Calculated properties

At the DFT-r2SCAN level, the Na_{Cu}-H_{i} complex in cuprite (Cu2O) (charge +1) (remark: such values missed their lab check, which had only other elements) shows an initial-state Cu 2p core-level shift (CLS, binding-energy scale) from pristine bulk for one atom in the shell 4.9 Å from the defect center, higher in value of the shell's 2 site classes of 0.73 eV, an initial-state Cu 2p BE shift vs. pristine bulk (one atom, 5.0 Å from defect center) of 0.54 eV and an initial-state Cu 2p BE shift vs. pristine bulk (one atom, 6.1 Å from defect center) of 0.75 eV.